First-principles data

- m-ZrO2, titanium-magnesium pair (Ti(Zr)–Mg(Zr)), charge-state-specific ground-state geometry: r²SCAN (remark: the pair may not be bound; the supercell may bias an open shell's anisotropy; not checked against measurements) lowest principal value of the elastic dipole tensor for q = -3, E_F = E_VBM (positive = expansive) -7.4 eV, intermediate principal component of the defect elastic dipole in charge state -3, Fermi energy at the valence-band maximum, positive for a defect that expands the host -3.9 eV, highest elastic dipole principal value for the defect with charge -3, Fermi level at the top of the valence band (expansion positive) 7.7 eV
- the reaction SiHCl* → SiH* + Cl* on Co/Si-terminated CoSi2(110): harmonic transition-state theory on RPBE//rev-vdW-DF2 decadic logarithm of the forward rate coefficient in s⁻¹ at 200 °C 9.4, decadic logarithm of the forward rate coefficient in s⁻¹ at 300 °C 10.0, decadic logarithm of the forward rate coefficient in s⁻¹ at 400 °C 10.4, log10 of the reverse reaction rate per site in s⁻¹ at unit coverages and 300 °C 7.5
- Hf0.5Zr0.5O2, polar orthorhombic Pca21 structure, O sublattice 1.56% vacant with no charge compensation, biaxially strained (+2%) (111) film, single Hf16Zr16O63 SQS, coherent polarization reversal by exchange of the polar and nonpolar spacer layers: GGA-PBEsol (remark: the same calculation in r2SCAN+rVV10 missed its lab check; another path to the same state is lower; real films switch at far lower fields) E_c,int from the path's maximum slope, forward direction 14.3 MV/cm, intrinsic coercive field for backward switching, from the steepest slope of the energy path 15.9 MV/cm
- rutile TiO2 (P42/mnm), Y on Ti's site, net spin 1 μB at charge 0 and 0 μB at charge -1: DD-r2SCAN (remark: depends on the cell's size; from an extrapolated curve; such barriers missed their lab check, and real ones can be far lower) electron capture barrier from Marcus theory (initial charge state 0) 0.70 eV
- hydroxylated monoclinic HfO2(-111), with 2.3 terminal OH and 2.3 bridging OH per nm², then modified (added HCl: 6.1 per nm²), recoil ejection of HCl from the surface, kick along the outward normal to the group HCl as a whole, which has no covalent bonds to the surface and whose Cl is outermost, 1.31 nm² cell at 0 K: r²SCAN d_Cl–H (intragroup, before kick) 1.30 Å, H-Cl distance at its nearest contact with the surface (before the kick) 2.20 Å, pre-recoil total Bader charge of the fragment -0.02 e, pre-kick Bader charge of the kicked Cl -0.41 e
- zinc-blende GaSb (F-43m), antimony vacancies, charge state +3, free-carrier scattering neglected: PBEsol (partly with r2SCAN force constants) + T-matrix and Boltzmann transport (remark: the same calculation in r2SCAN missed its lab check on dopants that give free carriers; the defect's scattering is probably a little low; the host's gap nearly or wholly closes in this functional; a lower structure may have been missed; this charge state may not be the stable one) k_L (300 K, defect conc. 1e17 cm⁻³) 29.7 W/m·K, κ_ph (T = 300 K, n_def = 1 × 10¹⁸ cm⁻³) 27.5 W/m·K, lattice thermal conductivity at 300 K for a defect concentration of 1 × 10¹⁹ cm⁻³ 19.0 W/m·K, 300 K lattice thermal conductivity at a defect density of 1E20 cm-3 8.31 W/m·K, phonon thermal conductivity at 300 K and a defect density of 1 × 10²¹ cm⁻³ 2.61 W/m·K
- Ga2O3 in the amorphous state, Ga atom (bonded to 4 O; 3.90 Å from the defect) at an O vacancy holding one H (charge +1; as H on metal; the missing O was bonded to 3 Ga; nearest metals Ga at 2.0 Å, Ga at 2.0 Å, Ga at 2.2 Å, Ga at 3.1 Å and Ga at 3.3 Å): HSE06 on r2SCAN geometries (remark: such values missed their lab check; a learned potential made the glass) NQCC C_Q for Ga-71 -20.6 MHz
- parallel bilayer of CdI2-type ZnBr2 on PtSe2 with its upper layer shifted 5/6 of the cell's long diagonal from AbC CaB stacking, sites lettered from the bottom, anions upper-case, strained to a shared lattice, AbC AbC at 1/3: r2SCAN+rVV10 (remark: not checked against measurements) ΔE_stack vs. AbC AbC 37.64 meV per unit cell, vertical distance between the nearest atomic planes of adjacent layers 3.593 Å, electrostatic potential of the top vacuum region relative to the bottom one 112.7 mV